DFT results

According to hybrid DFT (HSE06), ordered Hf₀.₆Zr₀.₄C in I4/mmm (remark: doubtful: it includes the strain energy of another functional's geometry) has a ΔHf of -1.04 eV/atom.

According to DFT (r2SCAN), a (100)-oriented surface of Zr₂Co₂Au in P4/mbm (3.4 Å thick film) has an electronic DOS in a window of about ±0.2 eV centered on the Fermi energy of 0.747 states/eV per atom, a spin polarisation in the vicinity of the Fermi level of 4.70 % and a maximum atom-resolved spin moment of 1.431 μ_B.

According to hybrid DFT (HSE06), Sc₂Al₃Si₂ in C2/m has a ΔHf of -0.56 eV/atom.

At the PET-OMAD-S (machine-learned potential) level, neutral V_N in Sc₄Ga₂CN in P3̄m1 (32-atom host supercell, chemical potentials taken from the elemental phases) shows a ΔEf of 4.84 eV.

At the HISS level, a (101̄0)-oriented surface of KBiTe₂ in R3̄m (7.8 Å thick film) shows a valence band maximum below the vacuum level of 4.44 eV.

According to r²SCAN+SOC, a (100)-oriented surface of Ga₅NAs₄ in Imm2 (3.8 Å thick film) has a valence band maximum below the vacuum level of 5.75 eV.

According to DFT (LDA), Cu_Si in zinc-blende Si₀.₅Ge₀.₅ (substitution level 1/27) (remark: doubtful) has a total magnetic moment per cell of 0.001 μ_B and a maximum atom-resolved spin moment of 0.000 μ_B.

According to r²SCAN+D3(BJ), Na_Ba in BaGaBO₃F₂ in P6₃/m (substitution level 1/6) has a total magnetic moment per cell of 1 μ_B and a maximum atom-resolved spin moment of 0.067 μ_B.

According to r²SCAN+D3(BJ)-ATM, a (101)-oriented surface of Cs₂TeI₄ in I4/mmm (19.3 Å thick film) has a valence band maximum below the vacuum level of 5.14 eV.

According to DFT-PBEsol, P_Se (next to 4 Cu) in ordered Cu₂Te₀.₅Se₂.₅ in Pmmn (substitution level 1/20) has an electronic DOS in a window of about ±0.4 eV centered on the Fermi energy of 0.540 states/eV per atom.

At the hybrid DFT (HSE06) level, the (010) surface of FeGaGe in Fddd (4.3 Å film) shows a net magnetization of 0.94 μ_B/atom.

At the DFT (LDA) level, Hf_W in tetragonal WO₃ in P4/ncc (substitution level 1/8) (remark: doubtful: the moment doesn't fit the electron count, so bands are partly filled on this k-mesh) shows a calculated largest Eg near the Fermi energy of 0.218 eV and a calculated energy separation between the highest filled and lowest empty states of 0.000 eV. As measured, undoped WO3 (monoclinic, P21/c) has a band gap of 2.8 eV.

At the DFT (r2SCAN) level, Lu_Sc in Heusler ScCu₂Ga in Fm3̄m (substitution level 1/8) shows a unit cell dimension a of 6.150 Å, a ⟨d⟩ from the doped site to its 8 NNs of 2.718 Å and a relative change in volume per atom of 0.947 %.

At the BLYP level, the (110) surface of K3CrH6 in Fm-3m (5.9 Å film) shows a maximum atom-resolved spin moment of 2.686 μ_B.

At the DFT (r2SCAN) level, L12 VPd₃ shows a unit cell dimension a of 3.880 Å, a density of 10.53 g/cc, an average nearest-neighbor distance ⟨dNN⟩ of 2.744 Å and an average distance d_avg from Pd to the 12 nearest atoms of 2.744 Å.

According to GAM, Cs2ZnSnTe2Se2 in C2 has a ΔHf of -0.64 eV/atom.